compound, space group, system, theory, remark, result
Cs2YbCl4, I4/mmm, "(001) surface, ending in Cl over Cs", r2SCAN+rVV10, "The ionisation energy lies outside the usual range, so it may be wrong", outer atoms move out from slab middle (Cl) 0.00 Å
Fe3Si, Fm-3m, "(110) slab, outermost layer Fe3Si, subsurface Fe3Si", DFT (r2SCAN), -, outer atoms move out from slab middle (Si) -0.01 Å
AlTaO4, C2/m, "O-site N, Wyck. 4i, x/a = 0.36, y/b = 0, z/c = 0.3", r2SCAN with HSE06 band edges, further charges may be stable, emission width at 300 K (electron capture at charge 0) 0.71 eV
Na2PtSe2, Cmc2_1, "Se-site F, Wyck. 4a, frac. coords. 0 0.05 0.26", r2SCAN with HSE06 band edges, -, zero phonon line (electron capture at charge 0) 1.04 eV; relaxation energy (electron capture at charge 0) 0.93 eV; mean phonon energy (electron capture at charge 0) 9 meV; lower bound on the Huang Rhys factor (electron capture at charge 0) 102.7; classical barrier to nonradiative capture (electron capture at charge 0) 0.00 eV